Compound & Symmetry & Case & Theory & Remark & Result \\
\hline
ZnRh3Ca2 & R-3m, No. 166 & neutral point defect Zn_{Rh}, 24-atom cell & HLE17 & - & density of states within about 0.4 eV of the Fermi level 0.542 states/eV per atom \\
Cu3Au-type Mn3Ge & - & point defect Sn_{Mn}, 1 in 24 & r2SCAN & - & substitution energy 1.12 eV \\
Ba2Cu4SnGe3 & C222 & - & HISS & - & density of states within about 0.4 eV of the Fermi level 0.407 states/eV per atom \\
ZrCs2Se3 & Cmcm, No. 63 & neutral point defect V_{Se} (6-fold site), 24-atom cell & HSE06 & - & mean outward shift of the defect site's first shell of neighbours 0.491 Å; largest shift of a host atom 1.190 Å \\
Al3CuIr2Ru2 & R-3m, No. 166 & (11-20) surface plane, 8.4 Å film & PET-OMAD-S (machine-learned potential) & - & surface energy 2.25 J/m² \\
KAsH & P1, No. 1 & - & PBEsol & - & mean electron mass 0.40 electron masses \\
ordered Mg0.25Cd0.75S0.25Te0.75 & P3m1, No. 156 & (11-20) surface plane, 6.7 Å film & PBEsol & - & surface energy 0.27 J/m² \\
CdPb4S5 & Immm, No. 71 & (1 0 0) surface plane, 8.2 Å film & vdW-DF3-opt1 & doubtful: it includes the strain energy of another functional's geometry & surface energy 0.52 J/m² \\
Sr2Au4Ge3As & C222 & Pb substituting for Ge (4-fold site), 1 in 9 & BEEF-vdW & - & density of states within about 0.4 eV of the Fermi level 0.381 states/eV per atom \\
Pb5Ba3O8 & I4mm, No. 107 & - & PBEsol+D3 & - & theoretical band gap 1.55 eV \\
ordered WVS2.5Se1.5 & P3m1, No. 156 & - & HSE06+D3(BJ) & - & largest spin moment on one atom 1.148 μB \\
ordered BiSbSe1.5Te1.5 & C2/m, No. 12 & - & HSE06+D3(BJ) & - & theoretical widest gap near the Fermi level 0.544 eV; theoretical gap between filled and empty levels 0.544 eV \\
ordered W0.5Mo0.5S0.5Se1.5 & Pmc21, No. 26 & two-dimensional (2D) nanosheet, 1 layer & r2SCAN & doubtful & ionization potential 5.70 eV \\
CuCo4 & - & thin (110)-oriented layer, about 12 Å thick ({210} on the underlying cubic axes), with Ni for the outermost Co & PBEsol & - & density of states within about 0.2 eV of the Fermi level 1.099 states/eV per atom; spin polarisation near the Fermi level -69.25 %; largest spin moment on one atom 1.805 μB \\
VSe2H & - & two-dimensional (2D) nanosheet & TASK & - & ionization potential 6.00 eV \\
NbZr4C4 & - & thin (001)-oriented layer, about 9 Å thick (on the ordered crystal's own axes), with Si for the outermost C & PBEsol & - & theoretical band gap 0.00 eV \\
SnRh & P63/mmc, No. 194 & (11-20) surface plane, 7.8 Å film & r2SCAN & - & work function 4.42 eV \\
Ni2Nb3 & I4/mmm, No. 139 & (1 1 0) surface plane, 9.0 Å film & AM05 & doubtful: it includes the strain energy of another functional's geometry & surface energy 2.43 J/m² \\
GaAl5AuLa & P4mm, No. 99 & - & LDA & doubtful: it includes the strain energy of another functional's geometry & energy of formation -0.46 eV per atom \\
ordered AlP0.125As0.375Sb0.5 & Pm, No. 6 & neutral point defect V_{Al} (site 5 of 8), 32-atom cell & PBEsol+D3(BJ) & - & largest spin moment on one atom 0.248 μB \\
Pt3VTiSi5 & P3m1, No. 156 & point defect Ag_{Pt} (site 3 of 3), 1 in 9 & PBEsol & - & substitution energy 2.73 eV \\
ordered Cd0.4Zn0.6S0.8Se0.2 & Imm2, No. 44 & (0 1 0) surface plane, 7.9 Å film & HISS & - & ionization potential 6.46 eV \\
K3BAs2 & C2/c, No. 15 & (1 1 0) surface plane, 19.0 Å film & HLE16 & - & ionization potential 3.47 eV \\
Ge11Si & P1 & neutral Si-on-Ge antisite (site 2 of 6), 36-atom cell, Ge-rich & r2SCAN & - & defect formation energy -0.03 eV \\
InSbSe3 & - & point defect Ti_{In} in a sheet, 1 in 4 & r2SCAN & doubtful & electron affinity 4.92 eV \\
ordered Hf2.5Zr0.5N2O3 & Cm, No. 8 & neutral point defect V_{N} (site 1 of 4), 32-atom cell & r2SCAN & - & mean outward shift of the defect site's first shell of neighbours 0.020 Å; largest shift of a host atom 0.165 Å \\
NaK2SbO4 & I-4, No. 82 & neutral point defect V_{Sb}, 32-atom cell & HSE06 & doubtful & theoretical widest gap near the Fermi level 1.707 eV \\
2H-CuYO2 & - & point defect Re_{Y}, 1 in 8 & HSE06 & - & theoretical gap between filled and empty levels 1.240 eV; net spin moment of the cell 2 μB; largest spin moment on one atom 1.135 μB \\
alpha-CaB2H8 & Fddd & neutral Ca interstitial, 44-atom cell & DD-RSH-CAM & - & theoretical widest gap near the Fermi level 6.369 eV; theoretical gap between filled and empty levels 0.000 eV; net spin moment of the cell 0.000 μB; largest spin moment on one atom 0.000 μB \\
Cu8Al & I4/mmm & (110) surface, 10.8 Å film & TM & doubtful: it includes the strain energy of another functional's geometry & surface energy 2.12 J/m² \\
Zr2NiAl8 & P4/mmm & neutral Al-on-Zr antisite, 33-atom cell, from the pure elements & PBEsol & - & defect formation energy 2.19 eV \\
Al2Cu3Pt2 & R3m, No. 160 & (11-20) surface plane, 5.5 Å film & r2SCAN & - & surface energy 1.56 J/m² \\